gaseous HfCp2Cl2 (name: dichlorobis(cyclopentadienyl)hafnium) was studied in ωB97M-V//ωB97X-D3(BJ), where its cation relaxation energy (E_relaxed − E_neutral geometry) equals -0.25 eV and its negative-ion energy change on relaxing from the neutral's geometry equals -0.37 eV.

gaseous MoO3 (name: molybdenum trioxide) was studied in ωB97M-V//ωB97X-D3(BJ), where its cation relaxation energy (E_relaxed − E_neutral geometry) equals -0.50 eV and its negative-ion energy change on relaxing from the neutral's geometry equals -0.21 eV.

Within ωB97M-V//ωB97X-D3(BJ), gaseous Si(nPr)(OMe) (name: methoxo(propyl)silicon) is found to have a cation relaxation energy (E_relaxed − E_neutral geometry) of -0.46 eV.

gaseous GeHBr2 (name: dibromogermyl radical) was studied in ωB97M-V//ωB97X-D3(BJ), where its cation relaxation energy (E_relaxed − E_neutral geometry) equals -1.04 eV and its negative-ion energy change on relaxing from the neutral's geometry equals -0.85 eV.

gaseous CuF(vtms) (name: fluoro(vinyltrimethylsilane)copper) was studied in ωB97M-V//ωB97X-D3(BJ), where its change in cation energy upon geometry optimization from the neutral structure (cation rearranges) equals -0.52 eV and its negative-ion energy change on relaxing from the neutral's geometry equals -0.40 eV.

Within ωB97M-V//ωB97X-D3(BJ), gaseous RuMe2 (name: dimethylruthenium) is found to have a cation relaxation energy (E_relaxed − E_neutral geometry) of -0.12 eV.

Within ωB97M-V//ωB97X-D3(BJ), gaseous CH3Cl (name: chloromethane) is found to have a cation relaxation energy (E_relaxed − E_neutral geometry) of -0.07 eV.

gaseous HfMe (name: methylhafnium) was studied in ωB97M-V//ωB97X-D3(BJ) (remark: spin-contaminated), where its cation relaxation energy (E_relaxed − E_neutral geometry) equals -0.08 eV.

Within ωB97M-V//ωB97X-D3(BJ), gaseous SeCl(SH) (name: chloro(sulfanyl)selenium) is found to have a cation relaxation energy (E_relaxed − E_neutral geometry) of -0.37 eV and a negative-ion energy change on relaxing from the neutral's geometry of -1.39 eV.

Within ωB97M-V//ωB97X-D3(BJ), gaseous HfCl3(acac) (name: (acetylacetonato)trichlorohafnium) is found to have a cation relaxation energy (E_relaxed − E_neutral geometry) of -0.53 eV and a negative-ion energy change on relaxing from the neutral's geometry of -0.48 eV.

gaseous IrCp(NMe3) (name: (cyclopentadienyl)(trimethylamine)iridium) was studied in ωB97M-V//ωB97X-D3(BJ), where its change in cation energy upon geometry optimization from the neutral structure (cation rearranges) equals -0.52 eV.

Within ωB97M-V//ωB97X-D3(BJ), gaseous InCl3(py) (name: trichloro(pyridine)indium) is found to have a cation relaxation energy (E_relaxed − E_neutral geometry) of -1.06 eV and a negative-ion energy change on relaxing from the neutral's geometry of -0.43 eV.